Calculated properties

α-AlF₃(011̄2) with an added AlF₃ monomer, ligand transfer F* + TiCl4 → Cl* + TiFCl3, which hands Cl to the added Al atom (originally bonded to 5 F), periodic surface cell, 1.92 nm² in area by r2SCAN+rVV10 → equilibrium length of the newly formed Cl-Al bond in the optimized product structure 2.06 Å
amorphous AlOF, ligand transfer F* + SiCl4 → Cl* + SiFCl3, which hands Cl to a top Al atom (originally bonded to 4 F and 2 O), periodic surface cell, 1.39 nm² in area by r2SCAN+rVV10 (remark: one site of one small amorphous model; the starting site has a lower form) → equilibrium length of the newly formed Cl-Al bond in the optimized product structure 2.60 Å
surface-fluorinated α-Al₂O₃(0001), 15.3 F nm⁻², ligand transfer F* + BCl3 → Cl* + BFCl2, which hands Cl to a top Al atom (originally bonded to 3 O and 3 F; already with 1 Cl in place of as many F), periodic surface cell, 1.37 nm² in area by r2SCAN+rVV10 (remark: a surface atom is also pulled from its site; the product has a lower form) → equilibrium length of the newly formed Cl-Al bond in the optimized product structure 2.18 Å